Calculated properties

[r²SCAN molecular dynamics] GeSi (#216), germanium recoil atom, single 17.2 eV recoil event, 4 Si nearest neighbours, 144-atom supercell at 0 K, initial velocity ~3° from [100] and 52° from the vector to one of those neighbours, aimed to miss the Si atom 4.2 Å ahead by 1.8 Å: excess potential energy over the defect-free crystal at t = 58.97 fs = 9.87 eV, excess potential energy over the defect-free crystal at t = 91.11 fs = 12.64 eV, excess potential energy over the defect-free crystal at t = 135.39 fs = 14.87 eV, excess potential energy over the defect-free crystal at t = 199.98 fs = 12.85 eV, excess potential energy over the defect-free crystal at t = 297.82 fs = 11.49 eV, excess potential energy over the defect-free crystal at t = 446.87 fs = 10.98 eV
[rev-vdW-DF2] atomic O adsorbed on Al-terminated RuAl(100) precovered with 20.5 O per nm², slab cell with a surface area of 1.07 nm² (remark: this method missed its lab check on clean surfaces; the surface itself rearranges; an adsorbed state may be short-lived; the layer has a lower arrangement that the search missed; may include a further rebuilding of the surface): formation energy relative to H2O(g) and H2(g) = -1.31 eV, adsorption energy penalty vs. the clean surface (positive = weaker binding) = -0.20 eV
[RPBE] interstitial N at the coincidence interface of B20 CoSi(001) with TiN(001), one solute atom per 0.77 nm², matched at 4:9 surface cells, rotated by 0°, TiN strained by -2.4% and -2.4% (remark: not checked against measurements; an idealized interface, with no sites tried inside the TiN; the interface was relaxed in a higher electronic state): lowest segregation energy relative to an interstitial site in bulk CoSi (negative = favored) = -2.99 eV
[DFT (r2SCAN)] amorphous InGaZnO4 (cooled at 3 K/ps), In atom (neighbours O at 2.06, 2.10, 2.11 and 2.13 Å; nearest metal Zn at 3.21 Å; 4.26 Å from the defect) at an O vacancy (charge +1; the missing O was bonded to 1 Ga and 2 Zn; nearest metals Ga at 1.5 Å, Zn at 2.0 Å, Zn at 2.0 Å, Ga at 2.9 Å and Ga at 3.0 Å) (remark: not checked against measurements; a learned potential made the glass; this method's Ga and In couplings were 30 to 70% too small in two measured radicals; the isotropic part lacks core polarization; this form is never the stable one in HSE06): ¹¹⁵In Fermi contact hyperfine coupling = 202 MHz, ¹¹⁵In hyperfine interaction along the principal axis of weakest coupling = 199 MHz, principal value of A(¹¹⁵In) with the second-largest magnitude = 199 MHz, principal value of A(¹¹⁵In) with the largest magnitude = 207 MHz
[PBE0-D3(BJ)//ωB97X-D3(BJ)] gas-phase dissociation SiMe2(OiPr) → SiMe2 + OiPr (remark: not checked against measurements): 0 K bond dissociation energy = 3.83 eV
[rev-vdW-DF2] 2×1-reconstructed (100) face of silicon with one hydrogen atom chemisorbed on every dimer atom, band of the bend of CH bonded to two C and Ru (mixed with the C-C stretch of CH bonded to two C and Ru; the 4th highest in wavenumber of 6 such; 2 modes per cell) at the reacting site after the step Si-H* + RuCp2 → Si-Ru(C5H5)* + CpH, 1.2 nm² per periodic cell (remark: the product may have lower forms): intensity-weighted harmonic frequency ΣI_iω_i/ΣI_i = 982 1/cm
[ωB97X-D3(BJ)] gaseous AsH2(SMe)⁺, doublet, cation of: (methanethiolato)arsine: Hirshfeld partial charge on arsenic = 0.39 e, Hirshfeld charge q per single-atom H ligand on the central As = 0.06 e, Hirshfeld charge on the methanethiolato ligand = 0.48 e, Hirshfeld atomic spin population of arsenic = 0.30, Hirshfeld spin on each terminal H bound directly to the central As = 0.05, Hirshfeld spin population on the methanethiolato ligand = 0.62
[PBE0-D3(BJ)//ωB97X-D3(BJ)] pre-reactive complex in the gas-phase reaction of CH3CH2OH with Si(O)(OSiH3)3 to give CH3CHOH and Si(OH)(OSiH3)3, doublet; second reactant: a molecular model of a non-bridging oxygen, which is an Si-O radical; surface modeled: silica (remark: not checked against measurements): 298 K enthalpy referenced to the isolated reactants = -36.3 kJ mol⁻¹
[CCSD(T)//ωB97X-D3(BJ)] the gas-phase dissociative ionization e⁻ + NEt → C2H5⁺ + N + 2 e⁻, parent molecule: ethylnitrene (remark: not checked against measurements): thermochemical threshold at 0 K = 11.08 eV
[ωB97M-V/C-PCM//B3LYP-D4] aqueous-phase Ge-H cleavage reaction between HF and the Ge(SiH3)3-H cluster representing SiGe, microsolvated by 3 additional H2O, c(etchant) = 1 mol/L, direct path without an adduct (remark: this method missed its lab check; the change with temperature is unreliable; ωB97M-V's barriers for Ge and SiGe are far above those from measured etch rates): log10 of the Eyring rate constant per bond (s⁻¹) at 80 °C and 1 M etchant = -13.0
[DFT (r2SCAN)] substitutional Al on the Ru site at the RuAl(110)/Ti(0001) coincidence interface, substituting on the most open Ru site, one antisite atom per 1.26 nm², matched at 10:18 surface cells, rotated by 5.3°, Ti strained by -2.2% and -4.2% (remark: not checked against measurements; an idealized interface, with no sites tried inside the Ti; a lower structure may exist; a lower, rearranged form isn't counted): ΔE_seg from a substitutional site in bulk RuAl (negative = attractive) = 0.46 eV
[r²SCAN+rVV10] amorphous SiC:H with a hydrogen content of 42 at.% (simulation cell Si40C44H60), reaction Si-H + H2O → Si-OH + H2 of one molecule with one Si-H bond, at one 1.49 Å bond picked for a low product, with the attacked Si bonded to 1 H and 3 C, and the leaving H to 1 Si, at the transition state (remark: the glass is a bond-switching model): imaginary vibrational frequency with the remaining glass atoms frozen = 877 1/cm, Si···H separation of the attacked centre and the leaving atom = 1.74 Å, separation between the Si under attack and the incoming molecule's O = 1.92 Å, O(molecule)–H(transferred) distance = 1.09 Å, H–H distance between the leaving and transferred atoms = 1.18 Å
[r²SCAN+rVV10//rev-vdW-DF2] dissociation of adsorbed SiH3N(CH3)2 into adsorbed N(CH3)2 and SiH3 on the Si-terminated (112) surface of tetragonal MoSi2 (remark: the same calculation in rev-vdW-DF2 missed its lab check): Ea from the adsorbed reactant = 0.50 eV, apparent activation barrier, referenced to the gas-phase reactant = -0.88 eV
[DFT (LDA)] anatase TiO2 with 1 Nd for Ti and 1 interstitial H in 8 formula units, lowest arrangement found, stress-free, space group P1, the ideal anatase cell's axes a ≤ b, single domain at 0 K and fixed strain (remark: the same calculation in r2SCAN+rVV10 missed its lab check; the cell is polar, so this may be a frozen ferroelectric's response): directionally averaged static relative permittivity εr = 30.7, total (electronic + ionic) dielectric constant along a = 37.4, b-axis static k value = 30.3, static dielectric constant along c = 24.3
[DFT-PBEsol] Hf0.5Zr0.5O2 (polar orthorhombic, No. 29) doped with Nb on 6.25% of cation sites and N on 3.12% of anion sites, zero external stress, one Hf15Zr15Nb2O62N2 SQS supercell, one domain, index 1 for the long axis and 3 for the polar axis, pointing along P relative to fluorite (remark: not checked against measurements): elastic constant C11 = 369 GPa, elastic constant C22 = 386 GPa, elastic constant C33 = 382 GPa, elastic constant C23 = 129 GPa, elastic constant C13 = 112 GPa, elastic constant C12 = 142 GPa
[RPBE-D3//r²SCAN+rVV10] SiH3(NEt2) adsorbed on amorphous Al2O3 with 7.2 OH per nm², coverage 0.90 × 10¹⁴ cm⁻², molecular state (remark: not checked against measurements; one small patch, and a learned potential made the glass; the surface is metastable, as it has a lower form): ΔE_ads (negative means binding) = -1.13 eV
[PBEsol ΔSCF on r²SCAN+rVV10 geometries] OH-terminated amorphous SiO2 (4.1 OH nm⁻²), C atom (in a molecule with no bond to the surface; bonded to 2 C and Si) of intact adsorbed SiPh(OMe)3, adsorbate coverage of 0.69 per nm² (remark: its lab check passed, but had no case like this; one small patch, and a learned potential made the glass; the surface is metastable, as it has a lower form): C 1s core ionization energy (relative to the vacuum level of the surface with no adsorbate, calibrated using one experimental peak) = 289.54 eV
[DFT-PBEsol] rock salt AlN with Cr on 16.7% of the cation sites, stress-free, one quasi-random Al40Cr8N48 cell (remark: not checked against measurements; an electronic state is unsure): a-axis length = 4.063 Å
[r²SCAN with a full core hole] amorphous In-Ga-Zn oxide (In:Ga:Zn = 3:1:2), O atom (neighbours Zn at 1.92 Å (which has 4 O), Zn at 2.08 Å (4 O), In at 2.17 Å (6 O), In at 2.24 Å (5 O); 1.94 Å from the defect) at an O vacancy (charge +2; the missing O was bonded to 2 In and 1 Zn; nearest metals Zn at 2.0 Å, In at 2.3 Å, In at 2.6 Å, Ga at 3.2 Å and Zn at 3.3 Å), 1 eV broadening, energy scale calibrated to ZnO's measured peak (remark: not checked against measurements; a learned potential made the glass): peak absorption cross section at the oxygen K edge (1st peak out of 3) = 1.07 Mb, absolute height of the 2nd of 3 peaks in the oxygen K-edge absorption spectrum = 0.69 Mb, σ_peak (O K-edge XAS, peak 3 of 3) = 0.39 Mb
[transition-state theory on rev-vdW-DF2 on r²SCAN+rVV10 geometries] amorphous Si44N62H26 (a model of SiN:H at 20 at.% H concentration), one H2O molecule (remark: not checked against measurements; the glass is a bond-switching model; for the intact gas, which may also react with the glass; may be too low, as a cell with no path isn't counted; uncertain by an order of magnitude or more; a real film may be far more permeable; in some cells the gas reacts beyond the saddle): log₁₀[P/(mol m⁻¹ s⁻¹ Pa⁻¹)] for the dilute gas at 200 °C, 4-cell median = -31.2, log₁₀[P/(mol m⁻¹ s⁻¹ Pa⁻¹)] for the dilute gas at 400 °C, 4-cell median = -26.6
[CCSD(T)//ωB97X-D3(BJ)] the gas-phase dissociative electron attachment e⁻ + SiHClBr2 → SiClBr2 + H⁻ (remark: not checked against measurements): thermochemical threshold at 0 K = 3.10 eV
[LAK on r²SCAN geometries] amorphous Ga-Zn oxide (Ga:Zn = 1:1), O atom (bonded to 2 Ga and 1 Zn; 3.18 Å from the defect) at an O vacancy (charge +2; the missing O was bonded to 1 Ga and 3 Zn; nearest metals Zn at 2.0 Å, Zn at 2.3 Å, Zn at 2.5 Å, Ga at 3.2 Å and Ga at 3.2 Å) (remark: such values missed their lab check; a learned potential made the glass; includes a lasting rearrangement of the glass): oxygen-17 quadrupolar coupling C_Q = 5.15 MHz
[r²SCAN-D4//ωB97X-D3(BJ)] splitting of a free ScFCl2 molecule into neutral ScFCl and Cl fragments (remark: not checked against measurements): 0 K bond dissociation energy = 5.26 eV
[DLPNO-CCSD(T)/CBS//B3LYP-D4 plus ωB97M-V/SMD solvation] the aqueous reaction H2O + SiH3(GeH3) → SiH2(OH)(GeH3) + H2, undissociated molecules at 1 mol/L in pure water, no explicit solvent (remark: checked against only a few measurements): Gibbs free energy of reaction at 25 °C = -48.7 kJ mol⁻¹